Relaxed structures from a DFT study of Fe on Zn's site at the perfect screw dislocation in ZnSe (F-43m)

They can include metastable forms and reference structures, such as a clean host or a free molecule. Learned potentials proposed many of the starting structures, and made any amorphous part.

The defect in the dipole's cell (FeSe288Zn287, charge -1, net moment 3 μB), relaxed in r2SCAN:
576
Lattice="21.2817 -19.6264 2.0022 20.5827 19.6264 -2.0039 0 0 16.0278" pbc="T T T"
Zn 30.056 10.231 -0.953
Se 13.792 9.336 -0.813
Zn 13.808 6.882 -0.693
Zn 27.735 7.02 -0.712
Se 27.721 9.474 -0.75
Zn 16.109 10.156 -0.65
Se 16.104 12.605 -0.656
Se 20.76 9.392 -0.562
Zn 23.071 10.233 -0.588
Zn 25.376 13.524 -0.627
Se 18.461 6.091 -0.52
Se 25.419 6.179 -0.539
Zn 20.769 6.936 -0.483
Se 23.064 12.691 -0.545
Zn 18.409 13.446 -0.541
Se 18.39 15.896 -0.408
Zn 20.685 16.746 -0.367
Se 23.14 2.877 -0.27
Zn 18.486 3.638 -0.334
Zn 25.447 3.728 -0.31
Se 20.605 19.195 -0.101
Se 20.955 -0.432 0.062
Se 27.825 -0.367 0.147
Zn 16.348 0.344 0.059
Zn 23.234 0.44 0.062
Se 14.085 -0.512 0.16
Zn 21.037 -2.879 0.328
Se 5.661 2.922 0.308
Se 25.711 -3.641 0.427
Zn 35.893 3.58 0.44
Zn 14.107 -2.933 0.539
Zn 28.04 -2.831 0.532
Zn 7.931 3.798 0.584
Se 33.599 2.732 0.652
Se 7.964 6.225 0.714
Se 30.4 -6.94 0.804
Zn 11.803 -6.172 0.91
Se 11.8 -3.732 0.935
Zn 31.205 6.937 0.905
Se 32.736 -3.743 1.037
Se 10.296 9.391 0.955
Se 31.232 9.402 1.011
Zn 32.738 -6.175 1.059
Zn 10.312 6.938 1.059
Se 9.467 -6.935 1.159
Se 28.902 6.194 1.23
Zn 12.627 10.169 1.163
Se 12.679 2.724 1.317
Se 14.971 6.047 1.344
Zn 26.559 10.273 1.278
Zn 14.935 13.421 1.337
Zn 7.103 -2.855 1.427
Zn 35.037 -2.928 1.428
Fe 28.909 3.761 1.355
Se 17.277 9.344 1.368
Se 24.243 9.439 1.406
Zn 19.586 10.187 1.437
Se 26.555 12.731 1.352
Se 4.774 -3.642 1.536
Zn 14.983 3.581 1.528
Se 21.943 6.139 1.528
Zn 17.282 6.888 1.462
Zn 24.254 6.981 1.464
Se 19.581 12.642 1.46
Zn 21.887 13.485 1.471
Se 21.864 15.94 1.616
Se 19.672 2.831 1.701
Se 26.626 2.925 1.675
Zn 21.968 3.686 1.712
Se 35.019 -0.513 1.811
Se 6.891 -0.376 1.816
Zn 37.275 0.347 1.905
Zn 2.296 0.436 1.907
Zn 19.792 0.39 2.039
Se 17.516 -0.474 2.085
Se 24.39 -0.405 2.094
Zn 12.792 0.286 2.069
Zn 26.64 0.532 2.098
Zn 8.995 0.633 2.248
Se 20.021 -16.795 2.268
Zn 22.308 -15.934 2.258
Zn 4.484 3.745 2.324
Se 22.287 -13.485 2.441
Se 22.211 -3.69 2.352
Zn 17.569 -2.919 2.365
Zn 24.515 -2.847 2.397
Se 37.122 2.78 2.384
Zn 17.619 -12.74 2.509
Zn 24.586 -12.634 2.503
Zn 19.928 -9.439 2.533
Se 19.928 -6.986 2.51
Zn 22.233 -6.141 2.497
Se 15.277 -3.762 2.534
Se 15.315 -13.578 2.627
Se 17.623 -10.282 2.604
Se 24.589 -10.185 2.56
Se 26.904 -6.899 2.613
Zn 15.284 -6.206 2.636
Se 29.238 -3.632 2.597
Se 9.142 3.007 2.612
Zn 26.901 -9.348 2.685
Zn 12.973 -9.454 2.809
Zn 29.233 -6.088 2.767
Se 31.717 -0.471 2.768
Zn 32.395 3.618 2.764
Se 12.97 -7.003 2.883
Se 32.4 6.085 2.857
Zn 10.651 -2.854 2.968
Zn 31.585 -2.859 3.014
Zn 30.055 10.231 3.045
Se 33.902 -7.012 3.094
Se 11.479 6.085 3.11
Zn 8.302 -6.095 3.202
Se 10.78 -0.453 3.223
Zn 11.526 3.627 3.224
Zn 27.744 7.009 3.223
Se 13.792 9.336 3.194
Zn 13.808 6.882 3.314
Se 27.723 9.468 3.261
Se 36.207 -3.764 3.441
Se 8.306 -3.629 3.372
Se 30.055 2.985 3.368
Se 20.76 9.392 3.444
Zn 16.109 10.156 3.356
Zn 23.071 10.233 3.414
Se 16.104 12.605 3.351
Zn 25.376 13.524 3.379
Se 18.461 6.091 3.487
Se 25.424 6.184 3.464
Zn 20.768 6.937 3.519
Se 23.064 12.691 3.461
Zn 18.409 13.446 3.465
Zn 38.497 -2.918 3.608
Zn 3.584 -2.847 3.573
Se 16.191 2.779 3.586
Zn 25.431 3.728 3.622
Se 18.39 15.896 3.599
Zn 20.685 16.746 3.64
Se 23.134 2.876 3.74
Zn 18.486 3.638 3.672
Zn 29.951 0.642 3.768
Se 38.448 -0.473 3.886
Se 3.463 -0.394 3.877
Zn 33.715 0.285 3.913
Zn 40.72 0.391 3.931
Zn 5.718 0.5 3.869
Se 20.606 19.194 3.906
Se 20.953 -0.433 4.07
Se 27.827 -0.382 4.149
Zn 16.348 0.344 4.066
Zn 23.233 0.438 4.06
Se 23.486 -16.749 4.24
Se 14.084 -0.512 4.167
Zn 18.827 -15.987 4.304
Zn 21.036 -2.88 4.334
Se 5.661 2.922 4.315
Se 18.74 -3.731 4.378
Se 25.706 -3.646 4.433
Zn 35.905 3.579 4.441
Se 18.807 -13.535 4.491
Se 25.762 -13.439 4.508
Zn 21.107 -12.686 4.456
Se 21.107 -10.234 4.532
Se 23.412 -6.936 4.513
Zn 18.756 -6.182 4.512
Zn 14.107 -2.933 4.546
Zn 28.035 -2.837 4.539
Zn 16.45 -9.474 4.622
Zn 23.412 -9.388 4.557
Se 16.453 -7.022 4.629
Zn 25.724 -6.098 4.593
Se 33.612 2.724 4.649
Zn 7.931 3.799 4.591
Zn 14.137 -12.752 4.663
Zn 28.065 -12.601 4.7
Se 28.073 -10.159 4.71
Se 7.964 6.226 4.722
Se 14.138 -10.291 4.784
Se 30.399 -6.939 4.811
Zn 30.407 -9.391 4.924
Zn 11.803 -6.172 4.916
Se 11.8 -3.732 4.943
Zn 31.233 6.927 4.903
Se 32.735 -3.741 5.047
Se 10.296 9.392 4.962
Se 31.225 9.39 5.015
Zn 32.737 -6.174 5.068
Zn 10.312 6.938 5.066
Se 9.467 -6.935 5.168
Se 28.889 6.225 5.242
Zn 12.627 10.169 5.17
Se 12.679 2.724 5.324
Zn 26.556 10.272 5.279
Zn 14.935 13.42 5.344
Zn 7.103 -2.855 5.434
Zn 35.037 -2.931 5.437
Zn 28.876 3.789 5.362
Se 14.97 6.047 5.351
Se 17.277 9.344 5.375
Se 24.241 9.44 5.412
Zn 19.586 10.188 5.443
Se 26.554 12.729 5.359
Se 4.774 -3.642 5.544
Zn 14.982 3.581 5.535
Se 21.942 6.141 5.534
Zn 17.282 6.888 5.469
Zn 24.251 6.984 5.459
Se 19.581 12.642 5.467
Zn 21.887 13.485 5.477
Se 21.864 15.94 5.623
Se 19.67 2.831 5.708
Se 26.593 2.922 5.666
Zn 21.963 3.691 5.716
Se 35.017 -0.514 5.819
Se 6.89 -0.377 5.823
Zn 37.276 0.346 5.913
Zn 2.297 0.436 5.913
Zn 19.791 0.39 6.046
Se 17.516 -0.475 6.093
Se 24.396 -0.394 6.099
Zn 12.791 0.286 6.076
Zn 26.658 0.504 6.092
Se 20.022 -16.795 6.274
Zn 22.308 -15.934 6.265
Zn 8.994 0.633 6.255
Zn 4.485 3.745 6.331
Se 22.288 -13.485 6.448
Se 22.214 -3.686 6.359
Zn 17.568 -2.92 6.371
Zn 24.519 -2.841 6.401
Se 37.124 2.78 6.39
Zn 17.621 -12.739 6.515
Zn 24.587 -12.634 6.51
Zn 19.929 -9.438 6.54
Se 19.93 -6.984 6.517
Zn 22.235 -6.138 6.503
Se 15.275 -3.765 6.541
Se 15.316 -13.579 6.632
Se 17.624 -10.282 6.611
Se 24.59 -10.185 6.568
Se 26.905 -6.898 6.62
Zn 15.282 -6.209 6.642
Se 29.238 -3.632 6.605
Se 9.142 3.007 6.62
Zn 26.901 -9.348 6.693
Zn 32.45 3.621 6.742
Zn 12.969 -9.461 6.813
Zn 29.235 -6.089 6.776
Se 31.711 -0.457 6.77
Se 12.967 -7.009 6.889
Se 32.406 6.084 6.865
Zn 10.65 -2.854 6.975
Zn 31.58 -2.854 7.019
Se 33.902 -7.011 7.101
Se 11.479 6.086 7.117
Zn 30.057 10.229 7.053
Zn 8.301 -6.096 7.208
Se 10.78 -0.454 7.23
Zn 11.525 3.626 7.231
Se 13.792 9.336 7.201
Zn 13.808 6.882 7.321
Zn 27.721 7.02 7.261
Se 27.721 9.469 7.267
Se 36.208 -3.765 7.45
Se 8.306 -3.63 7.379
Se 30.072 3.012 7.365
Zn 16.109 10.156 7.363
Zn 23.068 10.235 7.422
Se 16.104 12.605 7.358
Zn 25.375 13.524 7.385
Se 18.461 6.091 7.493
Se 25.413 6.188 7.471
Zn 20.767 6.939 7.526
Se 20.759 9.393 7.451
Se 23.063 12.691 7.468
Zn 18.409 13.446 7.472
Zn 38.498 -2.918 7.615
Zn 3.583 -2.847 7.58
Se 16.19 2.778 7.593
Zn 25.423 3.742 7.649
Se 18.39 15.896 7.607
Zn 20.684 16.746 7.647
Zn 29.92 0.646 7.723
Se 23.135 2.878 7.743
Zn 18.484 3.638 7.679
Se 38.448 -0.474 7.894
Se 3.462 -0.394 7.885
Zn 33.721 0.291 7.918
Zn 40.72 0.39 7.938
Zn 5.718 0.5 7.876
Se 20.605 19.194 7.913
Se 20.956 -0.432 8.077
Zn 16.347 0.343 8.073
Zn 23.234 0.438 8.069
Se 23.487 -16.749 8.247
Se 14.084 -0.514 8.174
Se 27.821 -0.375 8.16
Zn 18.83 -15.987 8.31
Zn 21.037 -2.879 8.341
Se 5.661 2.922 8.322
Se 18.741 -3.73 8.385
Se 25.708 -3.641 8.44
Zn 35.911 3.581 8.447
Se 18.808 -13.534 8.497
Se 25.763 -13.439 8.515
Zn 21.108 -12.685 8.462
Se 21.107 -10.233 8.539
Se 23.414 -6.934 8.52
Zn 18.756 -6.181 8.519
Zn 28.039 -2.844 8.549
Zn 16.451 -9.473 8.629
Zn 23.413 -9.386 8.564
Se 16.452 -7.021 8.635
Zn 25.726 -6.096 8.599
Zn 14.106 -2.935 8.553
Zn 7.931 3.798 8.598
Zn 14.147 -12.748 8.668
Zn 28.066 -12.601 8.707
Se 28.073 -10.158 8.717
Se 33.612 2.726 8.653
Se 7.964 6.226 8.729
Se 14.138 -10.29 8.79
Se 30.4 -6.938 8.819
Zn 30.408 -9.39 8.932
Zn 11.802 -6.174 8.922
Se 11.8 -3.734 8.95
Zn 31.24 6.931 8.917
Se 10.296 9.392 8.969
Se 31.225 9.391 9.023
Zn 32.737 -6.17 9.073
Se 32.733 -3.735 9.051
Zn 10.312 6.938 9.073
Se 9.466 -6.939 9.174
Zn 12.627 10.171 9.177
Se 12.679 2.723 9.331
Se 28.89 6.231 9.254
Zn 26.553 10.275 9.29
Zn 7.103 -2.855 9.441
Zn 35.038 -2.929 9.444
Zn 28.862 3.802 9.382
Se 14.97 6.047 9.358
Se 17.277 9.344 9.382
Se 24.24 9.441 9.42
Se 26.554 12.73 9.366
Zn 14.935 13.421 9.351
Zn 14.982 3.58 9.543
Se 21.939 6.141 9.541
Zn 17.282 6.888 9.476
Zn 24.244 6.987 9.477
Zn 19.585 10.188 9.451
Se 19.581 12.642 9.474
Zn 21.886 13.485 9.485
Se 4.773 -3.642 9.55
Se 21.864 15.94 9.63
Se 19.671 2.831 9.715
Se 26.589 2.926 9.674
Zn 21.964 3.691 9.726
Se 35.015 -0.512 9.827
Se 6.89 -0.377 9.83
Zn 37.275 0.345 9.92
Zn 2.296 0.437 9.921
Se 17.517 -0.474 10.099
Se 24.396 -0.392 10.108
Zn 12.791 0.286 10.083
Zn 19.792 0.39 10.054
Zn 26.655 0.506 10.114
Se 20.023 -16.795 10.281
Zn 22.31 -15.934 10.272
Zn 8.995 0.633 10.262
Zn 4.484 3.745 10.338
Se 22.215 -3.685 10.366
Zn 17.568 -2.92 10.379
Zn 24.52 -2.841 10.411
Se 37.127 2.78 10.396
Se 22.288 -13.485 10.455
Zn 17.623 -12.738 10.522
Zn 24.587 -12.633 10.517
Zn 19.929 -9.437 10.547
Se 19.93 -6.983 10.524
Zn 22.235 -6.137 10.511
Se 15.276 -3.765 10.548
Se 15.317 -13.578 10.639
Se 17.624 -10.281 10.617
Se 24.59 -10.184 10.574
Se 26.905 -6.896 10.627
Zn 15.282 -6.209 10.649
Se 29.239 -3.63 10.613
Se 9.142 3.007 10.627
Zn 26.902 -9.347 10.7
Zn 12.971 -9.46 10.823
Zn 29.235 -6.089 10.783
Se 31.715 -0.458 10.781
Zn 32.452 3.624 10.755
Se 12.967 -7.009 10.896
Se 32.408 6.086 10.875
Zn 10.65 -2.855 10.981
Zn 31.584 -2.853 11.029
Se 33.902 -7.01 11.107
Se 11.479 6.085 11.124
Zn 30.057 10.228 11.065
Zn 8.302 -6.097 11.215
Se 10.78 -0.454 11.237
Zn 11.525 3.626 11.238
Se 13.792 9.336 11.207
Se 30.075 3.013 11.349
Zn 13.809 6.882 11.328
Zn 27.719 7.024 11.285
Se 27.72 9.472 11.273
Se 8.306 -3.631 11.386
Zn 16.109 10.156 11.37
Zn 23.068 10.234 11.432
Se 16.105 12.605 11.365
Zn 25.375 13.525 11.393
Se 36.207 -3.764 11.456
Se 18.46 6.091 11.501
Se 25.411 6.187 11.48
Zn 20.767 6.938 11.537
Se 20.758 9.392 11.458
Se 23.063 12.691 11.476
Zn 18.409 13.446 11.48
Zn 38.497 -2.917 11.623
Zn 3.583 -2.846 11.587
Se 16.191 2.778 11.599
Se 18.391 15.896 11.613
Zn 29.923 0.647 11.73
Zn 18.486 3.638 11.687
Zn 25.424 3.742 11.676
Zn 20.685 16.746 11.654
Se 23.136 2.878 11.75
Se 38.446 -0.473 11.902
Se 3.462 -0.394 11.891
Zn 33.72 0.293 11.935
Zn 40.718 0.391 11.946
Zn 5.718 0.5 11.883
Se 20.605 19.194 11.919
Se 20.956 -0.431 12.084
Zn 16.347 0.344 12.08
Zn 23.234 0.438 12.082
Se 14.084 -0.513 12.181
Se 27.822 -0.371 12.169
Se 23.486 -16.749 12.255
Zn 18.832 -15.987 12.316
Zn 21.038 -2.878 12.35
Se 5.661 2.922 12.329
Se 18.741 -3.73 12.392
Se 25.709 -3.64 12.449
Se 18.808 -13.534 12.504
Se 25.762 -13.439 12.522
Zn 21.108 -12.685 12.469
Se 21.108 -10.232 12.546
Se 23.414 -6.933 12.527
Zn 18.757 -6.18 12.526
Zn 35.912 3.581 12.454
Zn 16.452 -9.472 12.637
Zn 23.414 -9.386 12.571
Se 16.453 -7.02 12.643
Zn 25.726 -6.095 12.607
Zn 14.106 -2.934 12.56
Zn 28.039 -2.842 12.558
Zn 7.931 3.798 12.605
Zn 14.149 -12.747 12.678
Zn 28.065 -12.601 12.714
Se 28.073 -10.158 12.724
Se 33.619 2.723 12.657
Se 7.964 6.225 12.735
Se 14.138 -10.289 12.799
Se 30.4 -6.939 12.826
Zn 30.408 -9.391 12.938
Zn 11.802 -6.173 12.93
Zn 31.239 6.927 12.938
Se 11.8 -3.734 12.956
Se 10.296 9.391 12.976
Se 31.226 9.391 13.032
Zn 32.737 -6.171 13.08
Se 32.733 -3.737 13.06
Zn 10.312 6.937 13.08
Se 9.466 -6.938 13.181
Zn 12.628 10.169 13.183
Se 12.679 2.724 13.338
Se 28.891 6.232 13.261
Zn 26.553 10.276 13.3
Zn 7.103 -2.855 13.447
Zn 28.872 3.798 13.393
Se 14.971 6.047 13.365
Se 17.277 9.344 13.389
Se 24.241 9.438 13.427
Se 26.553 12.732 13.372
Zn 14.935 13.421 13.358
Zn 35.037 -2.927 13.452
Zn 14.983 3.581 13.549
Se 21.94 6.139 13.549
Zn 17.282 6.888 13.484
Zn 24.249 6.982 13.495
Zn 19.586 10.187 13.459
Se 19.581 12.642 13.481
Zn 21.887 13.485 13.492
Se 4.773 -3.641 13.557
Se 21.864 15.94 13.637
Se 19.673 2.831 13.721
Se 26.592 2.928 13.688
Zn 21.968 3.689 13.738
Se 35.013 -0.513 13.841
Se 6.89 -0.376 13.837
Zn 37.27 0.346 13.928
Zn 2.296 0.436 13.927
Se 17.516 -0.474 14.106
Se 24.396 -0.392 14.116
Zn 12.792 0.286 14.09
Zn 19.792 0.391 14.061
Zn 26.656 0.511 14.131
Se 20.02 -16.795 14.29
Zn 22.307 -15.934 14.28
Zn 8.995 0.633 14.269
Zn 4.484 3.745 14.345
Se 22.216 -3.685 14.373
Zn 17.568 -2.919 14.385
Zn 24.52 -2.839 14.42
Se 37.119 2.78 14.409
Se 22.287 -13.485 14.462
Zn 17.622 -12.738 14.53
Zn 24.586 -12.634 14.524
Se 19.931 -6.983 14.531
Zn 22.236 -6.137 14.518
Se 15.318 -13.577 14.648
Se 17.625 -10.281 14.624
Se 24.59 -10.184 14.581
Zn 19.93 -9.437 14.554
Se 26.905 -6.898 14.634
Se 15.276 -3.764 14.555
Se 29.239 -3.632 14.62
Se 9.142 3.007 14.633
Zn 26.901 -9.348 14.707
Zn 15.282 -6.208 14.657
Zn 12.97 -9.459 14.832
Zn 29.234 -6.089 14.79
Se 31.71 -0.461 14.795
Zn 32.424 3.603 14.755
Se 12.967 -7.008 14.904
Se 32.41 6.081 14.888
Zn 10.65 -2.854 14.988
Zn 31.583 -2.852 15.038
Se 33.903 -7.012 15.113
Se 11.479 6.085 15.131
Zn 8.301 -6.095 15.223
Se 10.78 -0.453 15.244
Zn 11.526 3.626 15.245
Se 30.088 3.025 15.335
Se 8.306 -3.63 15.392
Se 36.208 -3.765 15.462
Zn 38.498 -2.917 15.629
Zn 3.583 -2.847 15.594
Se 16.191 2.779 15.606
Zn 29.912 0.678 15.707
Se 38.449 -0.473 15.907
Se 3.463 -0.394 15.898
Zn 33.705 0.306 15.949
Zn 5.718 0.5 15.89
Zn 40.72 0.391 15.952
Se 23.486 -16.749 16.261
Zn 18.825 -15.988 16.326
Se 18.74 -3.73 16.399
Se 18.807 -13.535 16.512
Se 25.762 -13.439 16.528
Zn 21.107 -12.686 16.477
Se 23.414 -6.934 16.534
Zn 18.757 -6.18 16.532
Se 21.107 -10.233 16.553
Zn 16.451 -9.472 16.643
Zn 23.413 -9.387 16.578
Se 16.453 -7.02 16.649
Zn 25.726 -6.095 16.614
Zn 14.139 -12.748 16.686
Zn 28.065 -12.602 16.72
Se 28.073 -10.159 16.731
Se 14.14 -10.287 16.806
Zn 30.408 -9.392 16.945
